{"formula": "amorphous SiO₂ with 4.1×10¹⁴ OH/cm²", "case": "reaction Ru(acac)2(CO)2 → Ru(acac)2(CO)* + CO (Ru(acac)2(CO)2 = bis(acetylacetonato)dicarbonylruthenium) at a full inhibitor layer of (dimethylamino)trimethylsilane (bound by SiMe3(NMe2) + H* → SiC3H9* + C2H7N; 2.8 per nm²), A = 1.45 nm² per cell", "xc": "ωB97M-V//r²SCAN+rVV10", "remark": "not checked against measurements; a higher saddle may lie on the way; from a constrained structure, not a true saddle; one patch of a glass that a learned potential made; the slab has a lower form", "transition-state energy (relative to the separated reactants) [eV]": 1.69, "activation barrier (from the adsorbed state) [eV]": 2.63, "shift of the transition-state energy by the inhibitor (inhibited less uninhibited surface, each at its best site) [eV]": 1.33}
{"formula": "amorphous Al₂O₃ with 7.2×10¹⁴ OH/cm²", "case": "reaction [C6H6N]* + W(CO)6 → [C6H6N]W(CO)5* + CO at a full inhibitor layer of aniline (bound by aniline + OH* → C6H6N* + H2O; 4.5 per nm²), A = 1.11 nm² per cell", "xc": "rev-vdW-DF2//r²SCAN+rVV10", "remark": "not checked against measurements; a structure isn't fully relaxed; from a constrained structure, not a true saddle; one patch of a glass that a learned potential made; the slab has a lower form", "transition-state energy (relative to the separated reactants) [eV]": 4.74, "activation barrier (from the adsorbed state) [eV]": 5.05}
{"formula": "amorphous Si3N4 with 4.3 NH2 and 4.3 NH per nm²", "case": "reaction N-[C3H7Cl2Si]* + MoO2Cl2 → N-MoOCl2(O[C3H7Cl2Si])* at a full inhibitor layer of trichloro(propyl)silane (bound by Si(nPr)Cl3 + H* → SiC3H7Cl2* + HCl; 2.6 per nm²), 1.16 nm² cell", "xc": "optB88-vdW//r²SCAN+rVV10", "remark": "not checked against measurements; its edge-sharing tetrahedra may be unusually reactive; one patch of a glass that a learned potential made; the slab has a lower form; the top may be a constrained point on the way into the layer", "transition-state energy (relative to the separated reactants) [eV]": 1.65, "activation barrier (from the adsorbed state) [eV]": 2.33}
{"formula": "Cu2O(100) with 5.6 bridging OH per nm² (a model of copper's native oxide)", "case": "reaction O-H* + MoCl5 → O-MoCl4* + HCl, 1.43 nm² cell", "xc": "r²SCAN+rVV10", "remark": "this method missed its lab check on barriers; a lower path may exist", "transition-state energy (relative to the separated reactants) [eV]": -2.24}
{"formula": "clean W(110) surface", "case": "reaction HfCp(NMe2)3 → Hf(C5H5)(NMe2)2* + NMe2* (HfCp(NMe2)3 = (cyclopentadienyl)tris(dimethylamido)hafnium) at a full inhibitor layer of acetylacetone (enol) (bound by Hacac → C5H7O2* + ½ H2; 2.7 per nm²), A = 1.48 nm² per cell", "xc": "optB88-vdW//r²SCAN+rVV10", "remark": "not checked against measurements; from a constrained structure, not a true saddle", "transition-state energy (relative to the separated reactants) [eV]": 5.14, "activation barrier (from the adsorbed state) [eV]": 6.12, "shift of the transition-state energy by the inhibitor (inhibited less uninhibited surface, each at its best site) [eV]": 7.38}
{"formula": "clean Ru(0001) surface", "case": "reaction HfCl4 → HfCl3* + Cl* at a full inhibitor layer of trimethoxy(propyl)silane (bound by Si(nPr)(OMe)3 → SiC6H15O3* + ½ H2; 1.9 per nm²), less one molecule per cell,, A = 1.57 nm² per cell", "xc": "rev-vdW-DF2//r²SCAN+rVV10", "remark": "not checked against measurements", "transition-state energy (relative to the separated reactants) [eV]": -2.46, "activation barrier (from the adsorbed state) [eV]": 0.30, "shift of the transition-state energy by the inhibitor (inhibited less uninhibited surface, each at its best site) [eV]": -0.14, "reaction energy (from the separated reactants to the adsorbed products) [eV]": -2.52}
{"formula": "bare TiN(100) slab", "case": "reaction Ru(dmbd)(CO)3 → Ru(CO)3* + dmbd* (Ru(dmbd)(CO)3 = tricarbonyl(2,3-dimethylbutadiene)ruthenium) at a full inhibitor layer of butanal (bound by butanal → C4H7O* + ½ H2; 5.6 per nm²), A = 1.78 nm² per cell", "xc": "optB88-vdW//r²SCAN+rVV10", "remark": "not checked against measurements; from a constrained structure, not a true saddle; the inhibitors move aside, over an unknown barrier", "transition-state energy (relative to the separated reactants) [eV]": 4.71, "activation barrier (from the adsorbed state) [eV]": 5.58, "shift of the transition-state energy by the inhibitor (inhibited less uninhibited surface, each at its best site) [eV]": 5.63}
{"formula": "clean Cu(111) surface", "case": "reaction HfCp(NMe2)3 → C11H22HfN3* + H* (by C-H scission; HfCp(NMe2)3 = (cyclopentadienyl)tris(dimethylamido)hafnium) at a full inhibitor layer of hexanethiol (bound by HexSH → C6H13S* + ½ H2; 6.1 per nm²), less one molecule per cell,, A = 1.48 nm² per cell", "xc": "r²SCAN+rVV10", "remark": "not checked against measurements; a lower path may exist; a surface atom is drawn up, over an unknown barrier; from a constrained structure, not a true saddle", "transition-state energy (relative to the separated reactants) [eV]": 3.80, "activation barrier (from the adsorbed state) [eV]": 4.40, "shift of the transition-state energy by the inhibitor (inhibited less uninhibited surface, each at its best site) [eV]": 4.44}
{"formula": "clean Mo(110) surface", "case": "reaction C4H9S* + H2O → BuSH + OH* at a full inhibitor layer of butanethiol (bound by BuSH → C4H9S* + ½ H2; 5.9 per nm²), A = 1.54 nm² per cell", "xc": "RPBE//r²SCAN+rVV10", "remark": "r2SCAN+rVV10 missed its lab check on layers' densities and losses; a higher saddle may lie on the way", "transition-state energy (relative to the separated reactants) [eV]": 1.44, "largest barrier from a minimum on the path itself [eV]": 0.49}
{"formula": "amorphous HfO₂ with 6.7×10¹⁴ OH/cm²", "case": "reaction Ru(tmm)(CO)3 → Ru(tmm)(CO)2* + CO (Ru(tmm)(CO)3 = tricarbonyl(trimethylenemethane)ruthenium) at a full inhibitor layer of ethanol (bound by EtOH + OH* → C2H5O* + H2O; 5.9 per nm²), less one molecule per cell,, A = 1.19 nm² per cell", "xc": "optB88-vdW//r²SCAN+rVV10", "remark": "not checked against measurements; one patch of a glass that a learned potential made", "transition-state energy (relative to the separated reactants) [eV]": 1.48, "activation barrier (from the adsorbed state) [eV]": 2.29, "shift of the transition-state energy by the inhibitor (inhibited less uninhibited surface, each at its best site) [eV]": 0.90, "reaction energy (from the separated reactants to the adsorbed products) [eV]": 1.35, "reaction energy (from the separated reactants to the separated products) [eV]": 1.80}
{"formula": "clean Co(0001) surface", "case": "reaction Ru(tmm)(CO)3 → C7H5O3Ru* + H* (by C-H scission; Ru(tmm)(CO)3 = tricarbonyl(trimethylenemethane)ruthenium) at a full inhibitor layer of butanethiol (bound by BuSH → C4H9S* + ½ H2; 6.1 per nm²), A = 1.47 nm² per cell", "xc": "r²SCAN+rVV10", "remark": "not checked against measurements; the inhibitors move aside, over an unknown barrier; the top may be a constrained point on the way into the layer", "transition-state energy (relative to the separated reactants) [eV]": 6.27, "shift of the transition-state energy by the inhibitor (inhibited less uninhibited surface, each at its best site) [eV]": 8.66}
{"formula": "phosphosilicate glass (PSG) with P:Si = 1:8 (Si₃₂P₄O₇₄ model)", "case": "reaction P=O + HF → P(F)-OH of one molecule with one P=O bond, for one 1.45 Å bond taken as typical, with the attacked P fourfold coordinated by O at 1.45, 1.57, 1.57 and 1.58 Å and the doubly bonded O 1-fold coordinated by P", "xc": "r²SCAN+rVV10", "remark": "barely checked against measurements; the glass is a bond-switching model; probably about 0.2 eV too low, to judge by coupled cluster on molecules", "transition-state energy (relative to the free gas and the empty glass) [eV]": 0.48, "activation barrier (from the molecule's lowest state beside the bond) [eV]": 1.28}